We ran DFT-PBEsol on a neutral Sc vacancy (site 2 of 4) in Sc3ZrO [Cm] (30-atom cell, from the pure elements) and found that its formation enthalpy is 2.24 eV.
When Mo3TaTi2 [P3m1, no. 156] is calculated with DFT-PBEsol, the bulk elastic modulus is 208 GPa.
We ran hybrid DFT (HSE06) on a (100)-oriented surface of Ru2ScP2 [I4/mmm, no. 139] (7.9 Å film) and found that its vacuum work function is 4.51 eV.
When a cobalt substitutional on magnesium in AlB2-type magnesium diboride [P6/mmm, no. 191] (1 in 8) is calculated with DFT (LDA), the near-Fermi-level density of states (DOS, window half-width ≈ 0.4 eV) is 0.245 states/eV per atom.
We ran HISS on a (100)-oriented surface of Ru2ZrSi2 [I4/mmm, no. 139] (8.1 Å film) and found that its computed band gap is 0.00 eV.
When Rb3Mn2Br7 [I4/mmm] is calculated with HISS (remark: not the ground state), the maximum site-projected spin moment is 4.702 Bohr magnetons.
We ran DFT-PBEsol on a (100)-oriented surface of ThBa2S6 [P42/nmc, no. 137] (5.5 Å film) and found that its ionization potential is 4.62 eV.
We ran rVV10 on TeSeF [P-1, no. 2] (remark: without LO-TO splitting) and found that its ω_max(Γ) is 239 cm-1.
We ran WC on a sheet of WSTe [R3m] (2 layers) and found that its computed band gap is 0.58 eV.
When a neutral vacancy on the arsenic sublattice (site 1 of 3) in Al2In3As5 [C2/m, no. 12] (30-atom cell, from the pure elements) is calculated with BEEF-vdW (remark: doubtful: it includes the strain energy of another functional's geometry), the formation enthalpy is 0.04 eV.
We ran PET-OMAD-S (machine-learned potential) on AuKTe2 [P4/mbm, no. 127] (remark: without LO-TO splitting) and found that its ω_max(Γ) is 178 cm-1.
We ran PBEsol+D3(BJ) on a (110)-oriented surface of Ag2GeTe3 [Cmc21, no. 36] (19.8 Å film) and found that its electron affinity χ is 4.53 eV.